amorphous SiO2 with 4.1 OH per nm², etch step (*O)3SiF + H2O(g) → (*O)2SiF(OH) + *OH (H2O breaking the Si-O back bond), at a site where one Si atom starts bonded to F at 1.59, O at 1.60, O at 1.63, O at 1.63 Å, 1.45 nm² cell / r²SCAN+rVV10 (remark: one patch of a glass that a learned potential made; one site of one small amorphous model; the reference surface relaxed to a lower form; the surface is metastable, as it has a lower form) / length of the new Si-O bond in the product: 1.61 Å / length of the new O-H bond in the product: 0.96 Å
β-Si3N4(0001) with 6.0 F and 6.0 NH per nm², etch step (*N)2(*NH)SiF + H2O(g) → (*N)2SiF(OH)···*NH2 (H2O adding across the Si-N back bond (to *NH)), 1.50 nm² cell / r²SCAN+rVV10 / length of the new Si-O bond in the product: 1.69 Å / length of the new N-H bond in the product: 1.03 Å
Si(100)-(2×1):H with one H on each dimer atom, etch step (*Ge)2(*GeH)SiH + H2O2(g) → (*Ge)2SiH(OH) + *GeH(OH) (H2O2 breaking the Si-Ge dimer bond; Ge in place of three of the site's Si neighbours), surface unit cell of 1.18 nm² / r²SCAN+rVV10 / length of the new Si-O bond in the product: 1.62 Å / length of the new Ge-O bond in the product: 1.83 Å
hydroxylated α-Al2O3(0001), with 15.3 bridging OH per nm², reaction O-H* + SiMe3(OEt) → O-SiMe3* + EtOH (first ligand exchange), 1.37 nm² cell / r²SCAN+rVV10 / length of the new Si-O bond in the product: 1.71 Å